Calculated properties

According to r²SCAN, the (110) surface of CuMgInTe3 (space group P-4) has a surface energy of 0.35 J/m².
At the r²SCAN level, the (10-10) surface of CeRu3B2 (space group P6/mmm) (remark: perhaps lowered by a distortion) shows a surface energy of 2.10 J/m².
At the r²SCAN level, the (010) surface plane of orthorhombic Mg3 S4 Zn1 (space group Pmn2_1) shows a surface energy of 0.55 J/m².
At the r²SCAN level, the (110) surface of Ni8Zn (space group I4/mmm) shows a surface energy of 2.27 J/m².
According to r²SCAN, the (011) surface plane of orthorhombic Al1 Mn5 Ti6 (space group Immm) has a surface energy of 2.00 J/m².
According to r²SCAN, the (110) surface plane of triclinic Ba1 Ga2 Ge1 S6 (space group P1) has a surface energy of 0.47 J/m².
At the r²SCAN level, the (100) surface plane of tetragonal Co14 Pt1 (space group P4_2/mnm) shows a surface energy of 2.25 J/m².
According to r2SCAN+rVV10, the (100) surface plane of tetragonal Cd1 Hg4 Se5 (space group I-4m2) has a surface energy of 0.34 J/m².
According to r²SCAN, the (30-1) surface plane of monoclinic As1 Bi3 O28 Y12 (space group C2/m) has a surface energy of 0.90 J/m².
At the r²SCAN level, the (103) surface plane of tetragonal Ir1 Si3 Y1 (space group I4mm) shows a surface energy of 1.54 J/m².
At the r²SCAN level, the (210) surface plane of cubic Sn1 Ta1 (space group P2_13) shows a surface energy of 1.61 J/m².
At the r²SCAN level, the (121) surface of Ca8Ti7SiO24 (space group I4/m) shows a surface energy of 1.16 J/m².
At the RPBE level, the (111) surface plane of tetragonal B1 Ni2 (space group I4/mcm) (ISPIN = 1) shows a surface energy of 2.06 J/m².
At the r2SCAN+rVV10 level, the (100) surface plane of monoclinic Bi1 Br48 Sb15 (space group Cm) shows a surface energy of 0.15 J/m².
At the r²SCAN level, the (023) surface plane of orthorhombic In1 N2 Zr4 (space group Cmcm) shows a surface energy of 1.68 J/m².
According to r2SCAN+rVV10, the (211) surface plane of cubic Nd3 Se4 (space group I-43d) has a surface energy of 0.78 J/m².